Simulation summary

According to optPBE-vdW, Sb<sub>4</sub>CuNiC<sub>2</sub>S<sub>4</sub> in Cm, No. 8 (remark: doubtful: it includes the strain energy of another functional's geometry) has an energy of mixing ΔE<sub>mix</sub> (reference states: Sb<sub>2</sub>CuCS<sub>2</sub> and Sb<sub>2</sub>NiCS<sub>2</sub>, both in space group P3m1) of -2.036 meV per atom.